Calculated properties

LAK on r²SCAN geometries gives an O atom (bonded to 3 Ga; 2.15 Å from the defect) at interstitial H (charge +1; as a hydroxyl; nearest metals Ga at 2.4 Å, Zn at 2.5 Å, Zn at 2.6 Å, Ga at 2.8 Å and Ga at 3.1 Å) in a-Ga-Zn-O (cation ratio Ga:Zn = 2:1) (remark: such values missed their lab check; a learned potential made the glass) a ¹⁷O quadrupole coupling constant (C_Q) of 4.81 MHz.
DFT-r2SCAN predicts that c-BN:C (F-43m) with C_B on 6.25% of B sites, 5.3×10²¹ cm⁻³ (periodic dopant array, charge state q = 0, cell fixed to the undoped r2SCAN lattice, local symmetry 3m, no SOC) (remark: not checked against measurements) has a total moment μ_tot per dopant of 1 μB, an atom-resolved magnetic moment M(C) of 0.45 μB and a magnetic moment on the nearest neighbors of C of 0.12 μB.
DFT-r2SCAN predicts that a substitutional La impurity at the Hf site paired with interstitial Cu (La_Hf–Cu_i) in monoclinic hafnium(IV) oxide (P2_1/c) (total spin moment of 0 μB in the +2 charge state and 1 μB in the +1 charge state, with a metastable structure in the +1 charge state) (remark: such values missed their lab check) has an emission FWHM at 0 K for electron capture in charge state +2 of 0.54 eV.
rev-vdW-DF2 predicts that an ordered monolayer of the thiol C18H38S (R-SH → RS* + ½ H2, R = octadecyl) on unpassivated θ-TaN(0001), Ta-terminated (remark: not checked against measurements; the uncoated surface has a lower, rebuilt form; a small difference, which magnifies errors) has a reaction energy per additional molecule as coverage goes from 3.84 to 4.48 nm⁻² (negative if favourable) of -4.4 eV and a reaction energy per additional molecule as coverage goes from 4.48 to 5.38 nm⁻² (negative if favourable) of -2.7 eV.
rev-vdW-DF2 predicts that the band of the wag of H bonded to Ru and Si (mixed with the symmetric Ru-Si stretch of SiH bonded to three Ru; the lower in wavenumber of 2 such; one mode per cell) at the reacting site before the step Cl* + SiH3* → SiH3Cl (earlier: SiH3Cl dissociates at its bond to Cl) on clean Ru(0001) surface (in-plane cell area of 1.0 nm²) (remark: not checked against measurements) has an infrared intensity per cell for polarization perpendicular to the surface of 0.6 km/mol.
ωB97M-V/SMD//B3LYP-D4 gives Ge-Ge scission by NH2O⁻(aq) (Ge model cluster: GeH(GeH3)2-GeH3) (microsolvated by 3 additional H2O, c(etchant) = 1 mol/L, direct path without an adduct) (remark: this method missed its lab check; the change with temperature is unreliable; ωB97M-V's barriers for Ge and SiGe are far above those from measured etch rates) a ΔG‡ at 80 °C (maximum rise in G from the reactants or any prior minimum) of 135.1 kJ mol⁻¹ and a log10(k_Eyring/s⁻¹) per bond at 80 °C with 1 mol/L etchant of -7.1.
HSE06 on r²SCAN geometries gives an In atom (bonded to 5 O; 3.64 Å from the defect) at interstitial H (charge -1; as H on metal; nearest metals Zn at 1.6 Å, Zn at 1.7 Å, Zn at 3.2 Å, Zn at 3.2 Å and Zn at 3.2 Å) in a-In-Zn-O (cation ratio In:Zn = 1:2) (remark: such values missed their lab check, which had only other elements; a learned potential made the glass; usually not the lowest form at this charge) a C_Q (e²qQ/h) of ¹¹⁵In of -297 MHz.
rev-vdW-DF2 predicts that the reaction SiF3I* → SiF3* + I* on Si-terminated ZrSi2(021) (axes c < a < b) (remark: the saddle is mainly another motion than the bond's breaking) has a Si–I distance in the transition state, breaking bond of 2.50 Å, an imaginary frequency of the transition state (magnitude, rigid slab) of 45 1/cm, a net Bader charge of the adsorbate at the transition state of -0.11 e and a zero-point energy correction to the forward activation energy of -0.01 eV.
rev-vdW-DF2 gives RuCl2(CO)3 on Al-terminated RuAl(100) with 14.9 preadsorbed Al atoms per nm² (in-plane cell area 1.07 nm²) (remark: this method missed its lab check on clean surfaces; it may split as it lands; an adsorbed state may be short-lived; the layer is metastable) an E_ads − E_ads(clean surface), positive if weaker of 0.03 eV.
HISS gives N_Si–H complex near the SiO2/Si(001) interface (model 2) (z = 0.8 Å into amorphous SiO2, with z = 0 at interface 1) (remark: one site in one model; one charge is only metastable; includes a wider rearrangement of the stack; its depth differs with its charge; the same calculation in HSE06 missed its lab check) a Fermi energy relative to the Si VBM at which charge states 0 and -1 are equally stable of 4.16 eV and a Fermi energy relative to the Si VBM at which charge states 0 and -2 are equally stable of 2.86 eV.
DD-PBE0 on HSE06 geometries gives a substitutional Mg impurity at the Ge site (MgGe) in α-quartz germanium(IV) oxide (P3_121) (spin-3/2 center with charge +1 and roughly C2 symmetry) (remark: a lower, rearranged state exists; the ground state is unsure) a total spin population on the Ge atoms of -0.04 electrons, a total spin population on the Mg atoms of -0.01 electrons and a total spin population on the O atoms of 3.06 electrons.
HISS gives a near-interface V_O–Cl defect in the a-SiO2/β-Ga2O3(-201) stack (interface 1, 1.0 Å deep in β-Ga2O3) (remark: one site in one model; shallow levels aren't counted) a stable charge across the gap of β-Ga2O3 of 1 e.
ωB97M-V//ωB97X-D3(BJ) gives gaseous CoCp(NCMe) (name: (acetonitrile)(cyclopentadienyl)cobalt) (remark: not checked against measurements; a ground state's spin is unsure; spin-contaminated) an EA_vert of 0.11 eV.
r²SCAN with half a core hole predicts that an O atom (neighbours Ga at 1.99 Å (which has 5 O), In at 2.15 Å (5 O), In at 2.18 Å (6 O), In at 2.45 Å (5 O); 2.8 Å from the defect) at an O vacancy (charge +2; the missing O was bonded to 3 In; nearest metals In at 2.7 Å, In at 2.7 Å, Ga at 2.8 Å, In at 2.9 Å and In at 3.2 Å) in a-In-Ga-O (cation ratio In:Ga = 1:1) (1 eV broadening, energies calibrated against the measured ZnO peak) (remark: not checked against measurements; a learned potential made the glass) has a cross section at the 1st of 3 maxima in the O K-edge NEXAFS spectrum of 1.11 Mb, an O K-edge XAS intensity at the top of peak 2 of 3 (as a cross section) of 0.71 Mb and an O K-edge absorption cross section at the 3rd of 3 peaks of 0.70 Mb.
rev-vdW-DF2 gives AlH3(N(CH3)3) adsorbed on Al-terminated θ-CuAl2(001) precovered with 1.1 hfac per nm² (1.83 nm² cell, hfac: hexafluoroacetylacetonate) (remark: this method missed its lab check on clean surfaces) an adsorbate binding energy (negative = attractive) of -1.94 eV.
r²SCAN-D4//ωB97X-D3(BJ) gives the gas-phase ligand-exchange reaction VOCl3 + SiH2Cl2 → VH(O)Cl2 + SiHCl3 (remark: not checked against measurements) an enthalpy change from reactants to products at 298 K of 54.4 kJ mol⁻¹.